anatase TiO$_2$ with 3 Ti replaced by Sc plus 1 Sc interstitial per 16 f.u., space group P1, lowest-energy configuration sampled, fully relaxed at zero pressure, a ≤ b in the parent anatase frame, single domain, strain held fixed, 0 K; DFT-PBEsol (remark: the same calculation in r2SCAN+rVV10 missed its lab check; the cell is polar, so this may be a frozen ferroelectric's response); directionally averaged static relative permittivity ε$_r$: 54.8; ε$_s$ along a: 70.6; ε$_b$(0): 70.1; static k value in the c direction: 23.8
TiO$_2$:Al (rutile, 2 Al_Ti + 1 V_O in 16 f.u.), lowest-energy arrangement identified, coherent (110) epitaxial film on RuO$_2$, Cm, a ≤ b in the ideal rutile setting, single-domain constant-strain response at 0 K; DFT-PBEsol (remark: the same calculation in r2SCAN+rVV10 missed its lab check; the rutile cell can't hold a distortion that may lower it; for one orientation of the dopants; the cell is polar, so this may be a frozen ferroelectric's response; undoped rutile TiO2 comes out much too soft); directionally averaged static relative permittivity ε$_r$: 70.7; out-of-plane static κ: 62.8; ε$_s$ along a: 65.2; ε$_b$(0): 65.2; static k value in the c direction: 81.6
SrHfO$_3$ (perovskite, 8 f.u. cell, 1 Sc in place of Hf, 1 F in place of O), most favorable arrangement found, cell and ions relaxed, space group P1, pseudo-cubic axes with a ≤ b ≤ c, monodomain fixed-strain response at 0 K; DFT-PBEsol (remark: the same calculation in r2SCAN+rVV10 missed its lab check); directionally averaged static relative permittivity ε$_r$: 27.7; ε$_s$ along a: 26.9; ε$_b$(0): 29.3; static k value in the c direction: 26.9
lead-doped HfO$_2$ in the polar Pca2_1 phase, Pb on 3.12% of cation sites with compensating V_O on 1.56% of O sites, fully relaxed, single Hf$_{31}$PbO$_{63}$ SQS; r2SCAN+rVV10; mean static k value at fixed strain: 21.5; ε$_{11}$^S (static, a = long axis): 19.4; low-frequency dielectric constant along [010], clamped cell: 22.6; ε$_c$ at fixed strain (static, polar axis): 22.4
SrTiO$_3$/SrSnO$_3$ superlattice (perovskite structure, (111) orientation), 2 and 2 cation planes in turn, stress-free, space group Pc, pseudocubic axes a ≤ b ≤ c, single domain at 0 K and fixed strain; DFT-PBEsol (remark: the same calculation in r2SCAN+rVV10 missed its lab check; omits the quantum motion that keeps real SrTiO3 non-polar); directionally averaged static relative permittivity ε$_r$: 64.2; out-of-plane ε$_s$: 36.3; ε$_s$ along a: 59.6; ε$_b$(0): 66.5; static k value in the c direction: 66.5
Al-doped tetragonal (P42/nmc) ZrO$_2$ with Al on 6.25% of cation sites and compensating vacancies on 1.56% of O sites, fully relaxed, single Zr$_{30}$Al$_2$O$_{63}$ SQS; DFT (LDA) (remark: the same calculation in r2SCAN+rVV10 missed its lab check); mean static k value at fixed strain: 36.4; minimum principal value of the static relative permittivity tensor at fixed strain: 21.6; second-largest principal static permittivity at constant strain: 40.8; highest principal component of the static clamped-strain permittivity: 46.7
tetragonal ZrO$_2$ (P42/nmc) doped with nitrogen on 3.12% of the anion sites, charge-balanced by oxygen vacancies on 1.56% of the O sites, clamping: polar-phase (001) plane at -2% biaxial strain, orientation: lowest in energy for this phase, cell: Zr$_{32}$O$_{61}$N$_2$; DFT (LDA) (remark: the same calculation in r2SCAN+rVV10 missed its lab check); mean static k value at fixed strain: 37.0; out-of-plane static dielectric constant at fixed strain, with the fourfold axis along the film normal: 21.4; minimum principal value of the static relative permittivity tensor at fixed strain: 21.4; second-largest principal static permittivity at constant strain: 40.8; highest principal component of the static clamped-strain permittivity: 48.9
monoclinic (P21/c) Hf0.5Zr0.5O2 with Ti on 6.25% of the cation sites, clamped to the polar phase's (001) plane at -1% biaxial strain, in its own lowest orientation, one quasi-random Hf15Zr15Ti2O64 cell; DFT-r2SCAN (remark: not checked against measurements); mean static k value at fixed strain: 19.7; static ε$_{zz}$ at fixed strain, z along the film normal, the long axis along z and the twofold axis normal to z: 16.3; one third of the trace of the optical dielectric tensor: 4.85; minimum principal value of the static relative permittivity tensor at fixed strain: 15.8; second-largest principal static permittivity at constant strain: 21.3; highest principal component of the static clamped-strain permittivity: 21.9
HfO$_2$ (polar orthorhombic, Pca2_1) co-doped with Al on 12.5% and Si on 6.25% of cation sites, with charge-compensating vacancies on 3.12% of the O sublattice, fully relaxed, single Hf$_{26}$Al$_4$Si$_2$O$_{62}$ SQS; DFT (LDA); mean static k value at fixed strain: 24.4; ε$_{11}$^S (static, a = long axis): 18.0; low-frequency dielectric constant along [010], clamped cell: 25.0; ε$_c$ at fixed strain (static, polar axis): 30.3
Pca2₁ ZrO$_2$ with Gd on 3.12% and Ta on 3.12% of the cation sites, fully relaxed, single Zr$_{30}$GdTaO$_{64}$ SQS; DFT-HSE06; mean static k value at fixed strain: 25.2; ε$_{11}$^S (static, a = long axis): 21.2; low-frequency dielectric constant along [010], clamped cell: 27.4; ε$_c$ at fixed strain (static, polar axis): 27.0
Gd-doped m-Hf$_{0.25}$Zr$_{0.75}$O$_2$ (P21/c), 12.5 cat% Gd, with 3.12% compensating O vacancies, fully relaxed, single Zr$_{21}$Hf$_7$Gd$_4$O$_{62}$ SQS; DFT-r2SCAN; mean static k value at fixed strain: 19.5; minimum principal value of the static relative permittivity tensor at fixed strain: 16.7; second-largest principal static permittivity at constant strain: 20.0; highest principal component of the static clamped-strain permittivity: 21.6
tetragonal Hf$_{0.5}$Zr$_{0.5}$O$_2$ in P42/nmc with Y at 6.25% of the cation sites, compensating O vacancies at 1.56% and non-compensating O vacancies at 3.12% of the O sites, fully relaxed, single Hf$_{15}$Zr$_{15}$Y$_2$O$_{61}$ SQS; DFT-r2SCAN (remark: the same calculation in r2SCAN+rVV10 missed its lab check); mean static k value at fixed strain: 46.5; minimum principal value of the static relative permittivity tensor at fixed strain: 21.4; second-largest principal static permittivity at constant strain: 51.6; highest principal component of the static clamped-strain permittivity: 66.6
aluminum-doped ZrO$_2$ in the polar Pca2_1 phase, Al on 6.25% of cation sites with compensating V_O on 1.56% of O sites, (001) epitaxial film, -1% biaxial strain, alloy modeled by one Zr$_{30}$Al$_2$O$_{63}$ SQS; r2SCAN+rVV10 (remark: not checked against measurements); mean static k value at fixed strain: 28.9; film k value (static, out-of-plane, fixed strain): 39.4; one third of the trace of the optical dielectric tensor: 4.95; ε$_{11}$^S (static, a = long axis): 20.9; low-frequency dielectric constant along [010], clamped cell: 26.4; ε$_c$ at fixed strain (static, polar axis): 39.4
monoclinic (P21/c) ZrO2 with Sr on 3.12% of the cation sites and compensating vacancies on 1.56% of the O sites, clamped to the polar phase's (001) plane at -1% biaxial strain, in its own lowest orientation, one quasi-random Zr31SrO63 cell; DFT (LDA) (remark: not checked against measurements); mean static k value at fixed strain: 19.0; static ε$_{zz}$ at fixed strain, z along the film normal, the long axis along z and the twofold axis normal to z: 16.0; one third of the trace of the optical dielectric tensor: 5.26; minimum principal value of the static relative permittivity tensor at fixed strain: 15.8; second-largest principal static permittivity at constant strain: 20.0; highest principal component of the static clamped-strain permittivity: 21.0
tetragonal (P42/nmc) HfO2 with N on 3.12% of the anion sites and F on 3.12% of the anion sites, no applied stress or strain, modeled with a Hf$_{32}$O$_{60}$N$_2$F$_2$ cell; DFT-PBEsol (remark: the same calculation in r2SCAN+rVV10 missed its lab check; the tetragonal cell is distorted, and is tetragonal only on average); mean static k value at fixed strain: 29.6; minimum principal value of the static relative permittivity tensor at fixed strain: 20.4; second-largest principal static permittivity at constant strain: 32.8; highest principal component of the static clamped-strain permittivity: 35.7
La-doped m-Hf$_{0.5}$Zr$_{0.5}$O$_2$ (P21/c), 12.5 cat% La, with 3.12% compensating O vacancies, fully relaxed, single Hf$_{14}$Zr$_{14}$La$_4$O$_{62}$ SQS; DFT-r2SCAN; mean static k value at fixed strain: 20.2; minimum principal value of the static relative permittivity tensor at fixed strain: 17.4; second-largest principal static permittivity at constant strain: 20.7; highest principal component of the static clamped-strain permittivity: 22.5
monoclinic P21/c phase of HfO$_2$ with 6.25% substitutional W on the cation sublattice, compensated by vacancies on 3.12% of the same sublattice, fully relaxed, single Hf$_{29}$W$_2$O$_{64}$ SQS; DFT-HSE06; mean static k value at fixed strain: 17.8; minimum principal value of the static relative permittivity tensor at fixed strain: 15.7; second-largest principal static permittivity at constant strain: 18.5; highest principal component of the static clamped-strain permittivity: 19.3
polar orthorhombic (Pca21) HfO2 with Mg on 3.12% of the cation sites and compensating vacancies on 1.56% of the O sites, (111) film at 0% biaxial strain, one quasi-random Hf31MgO63 cell; DFT-PBEsol (remark: not checked against measurements); mean static k value at fixed strain: 22.1; film k value (static, out-of-plane, fixed strain): 22.4; one third of the trace of the optical dielectric tensor: 5.06; ε$_{11}$^S (static, a = long axis): 19.7; low-frequency dielectric constant along [010], clamped cell: 24.0; ε$_c$ at fixed strain (static, polar axis): 22.6
polar orthorhombic (Pca21) Hf0.5Zr0.5O2 with Pb on 3.12% of the cation sites and compensating vacancies on 1.56% of the O sites, stress-free, one quasi-random Zr16Hf15PbO63 cell; DFT-PBEsol; mean static k value at fixed strain: 24.8; ε$_{11}$^S (static, a = long axis): 22.0; low-frequency dielectric constant along [010], clamped cell: 26.5; ε$_c$ at fixed strain (static, polar axis): 26.0
iron-doped ZrO$_2$ in the polar Pca2_1 phase, Fe on 18.8% of cation sites with compensating V_O on 4.69% of O sites, fully relaxed, single Zr$_{26}$Fe$_6$O$_{61}$ SQS; DFT-PBEsol (remark: the gap is narrow, which makes responses unsure); mean static k value at fixed strain: 29.9; ε$_{11}$^S (static, a = long axis): 24.3; low-frequency dielectric constant along [010], clamped cell: 30.0; ε$_c$ at fixed strain (static, polar axis): 35.5
anatase TiO2 with 2 Sc for Ti and 2 Ta for Ti in 8 formula units, lowest arrangement found, stress-free, space group P-1, the ideal anatase cell's axes a ≤ b, single domain at 0 K and fixed strain; DFT (LDA) (remark: the same calculation in r2SCAN+rVV10 missed its lab check); directionally averaged static relative permittivity ε$_r$: 50.9; ε$_s$ along a: 87.7; ε$_b$(0): 47.3; static k value in the c direction: 17.7
HfO$_2$, tetragonal, S.G. P42/nmc, 12.5% of cation sites occupied by Ti, epitaxial constraint: polar phase (001), biaxial strain 0%, orientation of lowest energy for this phase, 1 SQS, Hf$_{28}$Ti$_4$O$_{64}$; DFT-PBEsol (remark: the same calculation in r2SCAN+rVV10 missed its lab check; the tetragonal cell is distorted, and is tetragonal only on average); mean static k value at fixed strain: 39.5; static ε^S$_{33}$ in the film frame, with the fourfold axis in the film plane: 48.4; minimum principal value of the static relative permittivity tensor at fixed strain: 19.4; second-largest principal static permittivity at constant strain: 46.8; highest principal component of the static clamped-strain permittivity: 52.2
TiO$_2$ (anatase), pseudomorphic (112) layer, biaxial strain ε$_∥$ = -1%, C2/c, indexed on the ideal anatase cell with b ≥ a, one domain, constant-strain conditions at 0 K; DFT-PBEsol (remark: the same calculation in r2SCAN+rVV10 missed its lab check); directionally averaged static relative permittivity ε$_r$: 49.8; out-of-plane static κ: 57.2; ε$_s$ along a: 60.2; ε$_b$(0): 60.2; static k value in the c direction: 29.0
P42/nmc-phase ZrO$_2$ with 12.5% Si on the cation sublattice, dopants filling neighbouring cation planes one by one, the planes normal to the c axis of the polar phase, no applied stress or strain, modeled with a Zr$_{28}$Si$_4$O$_{64}$ cell; r2SCAN+rVV10 (remark: this method missed its lab check; the tetragonal cell is distorted, and is tetragonal only on average); mean static k value at fixed strain: 30.9; minimum principal value of the static relative permittivity tensor at fixed strain: 19.0; second-largest principal static permittivity at constant strain: 35.3; highest principal component of the static clamped-strain permittivity: 38.4
Pca2₁ ZrO$_2$ with Y on 6.25% and Ta on 6.25% of the cation sites, (001) epitaxial film, +2% biaxial strain, alloy modeled by one Zr$_{28}$Y$_2$Ta$_2$O$_{64}$ SQS; DFT (LDA) (remark: not checked against measurements); mean static k value at fixed strain: 27.2; film k value (static, out-of-plane, fixed strain): 27.4; one third of the trace of the optical dielectric tensor: 5.49; ε$_{11}$^S (static, a = long axis): 23.0; low-frequency dielectric constant along [010], clamped cell: 31.0; ε$_c$ at fixed strain (static, polar axis): 27.4
polar orthorhombic (Pca21) ZrO2 with La on 3.12% of the cation sites and Cl on 1.56% of the anion sites, stress-free, one quasi-random Zr31LaO63Cl cell; DFT-PBEsol; mean static k value at fixed strain: 27.0; ε$_{11}$^S (static, a = long axis): 23.2; low-frequency dielectric constant along [010], clamped cell: 29.8; ε$_c$ at fixed strain (static, polar axis): 28.1
Mg-doped m-Hf$_{0.5}$Zr$_{0.5}$O$_2$ (P21/c), 3.12 cat% Mg, with 1.56% compensating O vacancies, epitaxial constraint: polar phase (111), biaxial strain 0%, orientation of lowest energy for this phase, 1 SQS, Zr$_{16}$Hf$_{15}$MgO$_{63}$; r2SCAN+rVV10 (remark: not checked against measurements; the monoclinic phase is strongly distorted); mean static k value at fixed strain: 27.3; clamped out-of-plane static permittivity, long axis ≈55° and twofold axis ≈55° from the film normal, normal within its acute angle: 22.6; one third of the trace of the optical dielectric tensor: 4.66; minimum principal value of the static relative permittivity tensor at fixed strain: 16.5; second-largest principal static permittivity at constant strain: 23.4; highest principal component of the static clamped-strain permittivity: 42.1
lanthanum–silicon co-doped tetragonal Hf$_{0.5}$Zr$_{0.5}$O$_2$ (P42/nmc), on 6.25% and 3.12% of cation sites respectively, with 1.56% of O sites vacant as compensation, fully relaxed, single Zr$_{15}$Hf$_{14}$La$_2$SiO$_{63}$ SQS; r2SCAN+rVV10 (remark: this method missed its lab check; the tetragonal cell is distorted, and is tetragonal only on average); mean static k value at fixed strain: 40.1; minimum principal value of the static relative permittivity tensor at fixed strain: 23.0; second-largest principal static permittivity at constant strain: 41.1; highest principal component of the static clamped-strain permittivity: 56.2
rutile cell of 8 TiO$_2$ formula units in which 1 Be and 2 Sb occupy Ti sites, lowest-energy configuration found, relaxed to zero stress, space group P1, ideal rutile axes with a ≤ b, single domain at 0 K and constant strain; r2SCAN+rVV10 with PBEsol's Born charges and ε∞ (remark: this method missed its lab check; the rutile cell is partly reconstructed; the cell is polar, so this may be a frozen ferroelectric's response; undoped rutile TiO2 comes out much too soft); directionally averaged static relative permittivity ε$_r$: 36.3; ε$_s$ along a: 33.9; ε$_b$(0): 37.9; static k value in the c direction: 37.2
Ba-doped m-ZrO$_2$ (P21/c), 3.12 cat% Ba, with 1.56% compensating O vacancies, epitaxial constraint: polar phase (001), biaxial strain +2%, orientation of lowest energy for this phase, 1 SQS, Zr$_{31}$BaO$_{63}$; DFT-PBEsol (remark: not checked against measurements); mean static k value at fixed strain: 20.9; ε$_{zz}$(0) at fixed strain, z along the film normal, long and twofold axes perpendicular to z: 23.3; one third of the trace of the optical dielectric tensor: 5.25; minimum principal value of the static relative permittivity tensor at fixed strain: 17.7; second-largest principal static permittivity at constant strain: 21.5; highest principal component of the static clamped-strain permittivity: 23.4
perovskite-phase BaZrO$_3$, (110) film at -2% biaxial strain, space group Imma, pseudocubic axes a ≤ b, single domain at 0 K and fixed strain; r2SCAN+rVV10 with PBEsol's Born charges and ε∞ (remark: not checked against measurements); directionally averaged static relative permittivity ε$_r$: 39.3; out-of-plane static κ: 43.3; ε$_s$ along a: 42.7; ε$_b$(0): 42.6; static k value in the c direction: 32.6
polar orthorhombic (Pca21) HfO2 with N on 1.56% of the anion sites and F on 1.56% of the anion sites, no applied stress or strain, modeled with a Hf$_{32}$O$_{62}$NF cell; DFT-r2SCAN; mean static k value at fixed strain: 21.4; ε$_{11}$^S (static, a = long axis): 19.1; low-frequency dielectric constant along [010], clamped cell: 23.1; ε$_c$ at fixed strain (static, polar axis): 22.1